CaSr2BN3 (P4/mmm)
functional: DFT-PBEsol
remark: doubtful
directional harmonic mean hole mass ⟨1/m_h*⟩⁻¹: 0.623 m₀

V2U (Fd-3m), U-site Lu, 1 in every 8 substituted
functional: r2SCAN-L
remark: doubtful: it includes the strain energy of another functional's geometry
substitution energy: 0.62 eV

Ga3As2Sb (10-10) (P31m), 18.5 Å thin film
functional: DFT (LDA)
E_vac − E_CBM: 4.47 eV

Cu4MnS5 (100) (I-4), 8.1 Å thin film
functional: DFT-PBEsol
E_surf: 0.54 J/m2

SrPt3P (C2/m), La substituting for Sr, 1 in 6
functional: DFT (LDA)
remark: doubtful: it includes the strain energy of another functional's geometry
substitution energy: -1.03 eV

B5P2AsBiSb (P1)
functional: DFT-PBEsol
static k value: 12.3

Ba2N2F (C2/c)
functional: optPBE-vdW
DOS near E_F (about ±0.4 eV): 0.371 states/eV per atom

Co5Cr (Cm)
functional: DFT-PBEsol
remark: doubtful
ΔE_f: 0.04 eV atom⁻¹

CoSbTe (P21/c)
functional: MACE-MPA-0 (machine-learned potential)
bulk elastic modulus: 98 GPa

MgInVCl6 (P312)
functional: r2SCAN+rVV10
DOS near E_F (about ±0.2 eV): 0.344 states/eV per atom
spin polarisation of the electronic states near the Fermi level: 71.72 %

Pd2LaGeSb (Cmme), Ge-site Sn, 1 in every 6 substituted
functional: DFT-PBEsol
substitution energy: 0.22 eV

Bi2InSe4 (R-3m), two-dimensional crystal, 1 ML
functional: rVV10
cleavage energy E_cl: 0.44 J/m2

SnCsFBr2 (010) (P21/m), 10.9 Å thin film
functional: hybrid DFT (HSE06)
E_surf: 0.16 J/m2

ordered HfSb0.25As0.5P0.25 (P-6m2), Sb-site Pb, 1 in every 4 substituted
functional: mBEEF
DOS near E_F (about ±0.4 eV): 0.308 states/eV per atom

Co3Fe4, (001) slab, thickness ≈ 10 Å, indexed as {100} in the underlying cubic cell, Ru substituted for the outermost Fe
functional: WC
DOS near E_F (about ±0.2 eV): 1.427 states/eV per atom
spin polarisation of the electronic states near the Fermi level: -18.82 %
maximum local spin moment: 2.741 μ_B

ordered Cd0.5Hg0.5S0.25Se0.75 (P3m1)
functional: DFT-PBEsol
bulk elastic modulus: 53 GPa

TiAu, (100) film, about 14 Å thick
functional: DFT-PBEsol
a-axis length: 2.866 Å
unit-cell parameter b: 4.924 Å
mean NN distance: 2.767 Å
thickness excluding van der Waals radii: 11.57 Å

GaCuNiLa (R3m)
functional: DFT (r2SCAN)
a-axis length: 4.219 Å
cell length c: 14.73 Å
mass density: 7.260 g/cm^3
mean NN distance: 2.550 Å
minimum nearest-neighbour distance: 2.441 Å

Ag2Al (P4/nmm), (100) surface, 7.1 Å film
functional: WC
theoretical E_g: 0.00 eV

Ta2FeBa3O9 (P-3m1)
functional: DFT-PBEsol
theoretical E_g: 0.00 eV

Ti5O9 (P-1)
functional: WC
DOS near E_F (about ±0.4 eV): 0.547 states/eV per atom
spin polarisation of the electronic states near the Fermi level: 19.81 %
maximum local spin moment: 0.403 μ_B

Ca4GeTe2S3 (C2)
functional: DFT (r2SCAN)
theoretical E_g: 2.10 eV

Ir3Ta2Mg2 (R-3m)
functional: TASK
DOS near E_F (about ±0.4 eV): 0.307 states/eV per atom

GaCo7 (Fm-3m), Ga-site Ge, 1 in every 4 substituted
functional: r2SCAN+rVV10
DOS near E_F (about ±0.4 eV): 0.766 states/eV per atom
spin polarisation of the electronic states near the Fermi level: -62.12 %
maximum local spin moment: 1.903 μ_B

GaIr2Ta (100) (I4/mmm), 6.0 Å thin film
functional: hybrid DFT (HSE06)
remark: doubtful: it includes the strain energy of another functional's geometry
E_surf: 2.99 J/m2

RuB (10-10) (P63/mmc), 4.9 Å thin film
functional: r2SCAN+SOC
DOS near E_F (about ±0.2 eV): 0.533 states/eV per atom

IrCo3Ni4 (C2/m), neutral Co-on-Ir antisite, 32-atom cell, from the pure elements
functional: DFT (r2SCAN)
defect formation energy: -0.30 eV

AlCu2Ca (11-20) (R3m), 10.4 Å thin film
functional: hybrid DFT (HSE06)
remark: doubtful: it includes the strain energy of another functional's geometry
E_surf: 1.07 J/m2

Sn2ZrS2Se4 (Cm), two-dimensional crystal, number of layers: 2
functional: HSE12s
remark: doubtful
ionization energy: 6.68 eV

GaCsBr4 (Pnma)
functional: PET-MAD-S 1.6 (machine-learned potential)
atomic volume: 38.7 Å³ per atom

ZnBa2 (I4/mmm), Zn-site Ag, 1 in every 9 substituted
functional: DFT-PBEsol
DOS near E_F (about ±0.4 eV): 0.980 states/eV per atom

ScFrSe2 (P63/mmc), Se-site P, 1 in every 16 substituted
functional: B1WC
theoretical widest gap in the density of states around E_F: 1.456 eV
theoretical HOMO-LUMO gap: 0.000 eV
total magnetic moment per cell: 1 μ_B
maximum local spin moment: 0.244 μ_B